Simulation summary

HSE06 run on TlGeI3 in Pnma, (010) surface, 6.5 Å film finished: ionization potential (IP) = 6.39 eV